Simulation summary

crystal & system & functional & remark & Hf 4f7/2 binding energy (referenced to the vacuum level of the adsorbate-free surface, calibrated to one measured line) [eV] \\
\hline
amorphous HfO2 with 6.7 F per nm² & surface Hf atom (bonded to 3 O and 3 F, and to P of the adsorbate; 2.7 Å below the adsorbate-free surface's top heavy atom) beside intact adsorbed PH3, coverage 0.84 per nm² & r2SCAN ΔSCF on r2SCAN+rVV10 geometries & its lab check passed, but had no case like this; one small patch, and a learned potential made the glass; the surface is metastable, as it has a lower form; its calibration, in a metal, may not carry over; a bond of the surface opens; less sure for a transition metal in a compound & 22.47 \\